DFT results

Neutral antisite Mo on the Co sublattice (MoCo) (site 1 of 6) in orthorhombic NbWMo2Co12 [Imm2] (32-atom cell, chemical potentials of the pure elements) was studied in SevenNet-0 (machine-learned potential), where its E_form equals 0.58 eV.
An Ag-on-Ir substitution (AgIr) in orthorhombic CaIrPtSi2 [Cmme] (1 of 6 replaced) was studied in r2SCAN+SOC (remark: doubtful: it includes the strain energy of another functional's geometry), where its substitutional energy equals 2.13 eV.
Within PET-OMAD-S (machine-learned potential), the (100) face of tetragonal Nb8In [I4/mmm] (9.8 Å thick) is found to have a surface energy σ of 2.48 J/m^2.
The (11-20) surface of SrPbSe2 [R-3m] (8.7 Å film) was studied in SevenNet-0 (machine-learned potential), where its surface energy σ equals 0.42 J/m^2.
1T-ZrTe2 [P-3m1] was studied in TASK, where its D(E) averaged from about 0.4 eV below to about 0.4 eV above EF equals 0.161 states/eV per atom.
A B-on-Ge substitution (BGe) in tetragonal BeHgGeSe4 [I-4] (1 of 5 replaced) was studied in r2SCAN meta-GGA, where its unit-cell edge length a equals 5.672 Å, its lattice parameter c equals 10.27 Å, its mean dopant-site bond length (CN = 4) equals 2.084 Å and its relative variation of the volume per atom equals -2.904 %.
A 2D form of monoclinic PbSnSSe [Pm] (1 monolayer) was studied in r2SCAN meta-GGA (remark: doubtful), where its ionization energy equals 5.14 eV.
Within OFR2, monoclinic Sc2SbAsS6 [Pm] is found to have a computed band gap Eg of 0.63 eV.
In the lab, Mg2SiO4 (forsterite, Pnma) shows a band gap of 8.8 eV. wadsleyite (Mg2SiO4) [Imma] was studied in HISS, where its computed width of the largest electronic gap close to EF equals 7.996 eV and its computed energy gap between occupied and unoccupied states equals 7.996 eV.
The (100) face of tetragonal Ba2Y2Ge2O [I4/mmm] (11.6 Å thick) was studied in HISS (remark: doubtful: it includes the strain energy of another functional's geometry), where its surface energy σ equals 1.08 J/m^2.
Within PET-MAD-S 1.6 (machine-learned potential), the (11-20) face of hexagonal SrPtSb [P-6m2] (6.8 Å thick) is found to have a surface energy σ of 0.94 J/m^2.
A Ge-on-P substitution (GeP) (site 4 of 6) in triclinic In7P6Sb [P1] (1 of 12 replaced) was studied in r2SCAN meta-GGA, where its unit-cell edge length a equals 4.206 Å, its b lattice parameter equals 7.352 Å, its lattice parameter c equals 12.89 Å, its mean dopant-site bond length (CN = 4) equals 2.595 Å and its relative variation of the volume per atom equals 0.739 %.
Within DFT-LDA, a Mo-on-Bi substitution (MoBi) in trigonal Pd2BiTe3 [P-3m1] (1 of 6 replaced) is found to have a D(E) averaged from about 0.4 eV below to about 0.4 eV above EF of 0.561 states/eV per atom.
The (100) face of orthorhombic SrSbO2Cl [Cmcm] (5.6 Å thick) was studied in vdW-DF2 (remark: doubtful: it includes the strain energy of another functional's geometry), where its surface energy σ equals 0.82 J/m^2.
Within PET-OMat-S (machine-learned potential), the (010) face of orthorhombic Sc3RhGaAl2Sn2 [Amm2] (12.0 Å thick) is found to have a surface energy σ of 0.96 J/m^2.
Within DFT (PBEsol), tetragonal Ti5AgAl4 [P4/mmm] is found to have a D(E) averaged from about 0.4 eV below to about 0.4 eV above EF of 0.915 states/eV per atom.